- h-BN monolayer, reaction NH3 → NH2* + H* (dissociative adsorption), periodic cell with a 1.35 nm² cross section: r2SCAN+rVV10 top of the slab's occupied states referenced to vacuum before the step -6.42 eV, pre-reaction slab LUMO (vs. vacuum) -0.83 eV, change in outward dipole moment per cell from the initial surface to the transition state 0.22 e Å
- H/Ge(110) at a coverage of one H on every top-layer Ge atom, etch step (*Ge)(*GeH)2GeCl + HCl(g) → (*GeH)2GeCl2 + *GeH (HCl breaking the Ge-Ge back bond), periodic slab with a lateral area of 1.36 nm²: r2SCAN+rVV10 (remark: its k-points omit Γ, so the gap may be too wide) highest occupied orbital energy of the initial slab on the absolute vacuum scale -5.20 eV, E_LUMO (slab, before reaction, vs. vacuum) -3.07 eV